trigonal Ge₃Sb₁₆Se₃₀ (P3m1, No. 156), orbitals: Ge Sb Se by r2SCAN+rVV10 => isolated-layer ionization energy IE (work function if metallic) 5.31 eV, vacuum-level shift from one side of a freestanding layer to the other 0.37 eV, theoretical band gap increase from bulk to freestanding monolayer -0.01 eV, areal magnetization of an isolated monolayer 0 μB per nm², exfoliation energy (E_exf) 7.2 meV Å⁻²